Simulation summary

Crystal; Symmetry; Method; Result
hexagonal Nb4GeB2P; P-6m2; r²SCAN; "colour parameter L* 76; a* (CIELAB colour) 3; CIELAB b* 5; C* (CIELAB color) 6"
tetragonal LaRh2GaAs; P4/nmm; r²SCAN; "λ_dip (reflectance) 580 nm; R at the reflectance dip 42 %"
trigonal Ce2ThN3; P-3m1; r²SCAN; magnetization M 0.27 μ_B/atom
NaY2PaS6; R3; r2SCAN+rVV10 shifted to the HSE06 gap; "n∞ 2.32; optical permittivity ε_opt 5.41; refractive index at 589 nm 2.46; birefringence in the long-wavelength limit 0.012; optical anisotropy Δn (589 nm) 0.013; constringence 12"